First-principles data

tetragonal In2Pt9V [P4/mmm] by DFT-r2SCAN => mean Bader basin volume (V) 9.1 Å³, mean Bader basin volume (Pt) 17.1 Å³, mean Bader basin volume (In) 12.8 Å³
C10H5FO3 [P-1] by r²SCAN+rVV10 => mean Bader basin volume (C) 9.1 Å³, mean Bader basin volume (H) 5.7 Å³, mean Bader basin volume (O) 16.1 Å³, mean Bader basin volume (F) 15.2 Å³
monoclinic AsP [P21/m] by r²SCAN+rVV10 => mean Bader basin volume (As) 24.0 Å³, mean Bader basin volume (P) 23.1 Å³
rhombohedral ZnCu2Si [R-3m] by DFT-r2SCAN => mean Bader basin volume (Cu) 12.0 Å³, mean Bader basin volume (Zn) 12.8 Å³, mean Bader basin volume (Si) 12.8 Å³
monoclinic potassium metathiosilicate [C2/m] by r²SCAN+rVV10 => mean Bader basin volume (K) 21.7 Å³, mean Bader basin volume (Si) 5.9 Å³, mean Bader basin volume (S) 36.6 Å³
orthorhombic Pt2Ni5Mn [Pbam] by DFT-r2SCAN => mean Bader basin volume (Mn) 9.8 Å³, mean Bader basin volume (Ni) 10.7 Å³, mean Bader basin volume (Pt) 17.4 Å³
CuRh2O4 [Fd-3m] by r²SCAN+U => mean Bader basin volume (Cu) 12.8 Å³, mean Bader basin volume (Rh) 11.4 Å³, mean Bader basin volume (O) 10.5 Å³
monoclinic In7Ag4La3 [C2/m] by DFT-r2SCAN => mean Bader basin volume (La) 24.5 Å³, mean Bader basin volume (Ag) 24.2 Å³, mean Bader basin volume (In) 25.1 Å³
Bi3Pt3O11 [Pn-3] by DFT-r2SCAN => mean Bader basin volume (Bi) 17.0 Å³, mean Bader basin volume (Pt) 12.0 Å³, mean Bader basin volume (O) 11.0 Å³
orthorhombic Ga3Sr2Ge [Fmmm] by DFT-r2SCAN => mean Bader basin volume (Sr) 20.6 Å³, mean Bader basin volume (Ga) 26.4 Å³, mean Bader basin volume (Ge) 30.6 Å³
hexagonal AlSr [P63/mmc] by r²SCAN+rVV10 => mean Bader basin volume (Sr) 39.2 Å³, mean Bader basin volume (Al) 34.4 Å³
cubic WTeS [F-43m] by DFT-r2SCAN => mean Bader basin volume (W) 14.3 Å³, mean Bader basin volume (Te) 31.0 Å³, mean Bader basin volume (S) 22.7 Å³